Computed values

- oxygen impurity at the (11-22)[1-100] symmetric tilt boundary in hexagonal close-packed ruthenium, areal solute density 1/0.95 nm⁻²: DFT (PBEsol) (remark: the same calculation in r2SCAN missed its lab check) segregation energy from an interstitial site in bulk Ru (negative if bound) (most stable site) -0.70 eV